Simulation summary

Q: What does r2SCAN give for Y2Zn2Te (yttrium zinc telluride) [R-3m]?
A: The net magnetization is 0.00 Bohr magnetons per atom.

Q: What does r2SCAN give for AsInTeZn [R3m]?
A: The net magnetization is 0.00 Bohr magnetons per atom.

Q: What does r2SCAN+rVV10 give for La4Cu5Sb8 (lanthanum copper antimonide) [P4mm]?
A: The net magnetization is 0.00 Bohr magnetons per atom.

Q: What does r2SCAN give for Ba8O24Sb4Zr3 [I4/mmm]?
A: The net magnetization is 0.00 Bohr magnetons per atom.

Task: estimate the r2SCAN result for Y5ZrN6 (yttrium zirconium nitride) [C2/m].
Answer: net magnetization 0.00 Bohr magnetons per atom

Task: estimate the optB86b-vdW result for BiGeTe3 [P-31m].
Answer: net magnetization 0.00 Bohr magnetons per atom

Task: estimate the r2SCAN+rVV10 result for Y3HgTe2 (yttrium mercury telluride) [P-3m1].
Answer: net magnetization 0.00 Bohr magnetons per atom

Task: estimate the r2SCAN result for ditungsten boride [I4/mcm].
Answer: net magnetization 0.00 Bohr magnetons per atom

Task: estimate the r2SCAN result for ZrGe2 [Cmcm].
Answer: net magnetization 0.00 Bohr magnetons per atom

Task: estimate the r2SCAN result for S2TeZn3 [Cc].
Answer: net magnetization 0.00 Bohr magnetons per atom

Task: estimate the r2SCAN result for Ga3O7P [R3m].
Answer: net magnetization 0.00 Bohr magnetons per atom

Task: estimate the r2SCAN result for Sc5HfN5 (scandium hafnium nitride) [C2/m].
Answer: net magnetization 0.00 Bohr magnetons per atom

Task: estimate the r2SCAN result for La2Au2Ge3 (lanthanum gold germanide) [Cmcm].
Answer: net magnetization 0.00 Bohr magnetons per atom

Task: estimate the r2SCAN result for Np2Rh3As (neptunium rhodium arsenide) [R-3m].
Answer: net magnetization 0.00 Bohr magnetons per atom

Task: estimate the r2SCAN result for AlAsSeZn [Pmn21].
Answer: net magnetization 0.00 Bohr magnetons per atom

Q: What does r2SCAN give for Zn(C3H2O2N3)(HCO2) [Pca21]?
A: The net magnetization is 0.00 Bohr magnetons per atom.

Q: What does r2SCAN give for Nb5Se4 (niobium selenide) [I4/m]?
A: The net magnetization is 0.00 Bohr magnetons per atom.

Task: estimate the r2SCAN+rVV10 result for Cu6InGe (copper indium germanide) [Pmm2].
Answer: net magnetization 0.00 Bohr magnetons per atom

Q: What does r2SCAN+U give for CaNi4O8 (calcium nickel oxide) [R-3m]?
A: The net magnetization is 0.00 Bohr magnetons per atom.

Q: What does r2SCAN+rVV10 give for BaCdPF [P4/nmm]?
A: The net magnetization is 0.00 Bohr magnetons per atom.

Task: estimate the r2SCAN result for wurtzite ZnSe [P63mc].
Answer: net magnetization 0.00 Bohr magnetons per atom

Q: What does r2SCAN give for YFe2Si2 [I4/mmm]?
A: The net magnetization is 1.00 Bohr magnetons per atom.

Task: estimate the r2SCAN result for C3La2N6 [C2/m].
Answer: net magnetization 0.00 Bohr magnetons per atom

Q: What does r2SCAN give for MnAl2Si (manganese aluminum silicide) [P63/mmc]?
A: The net magnetization is 0.00 Bohr magnetons per atom.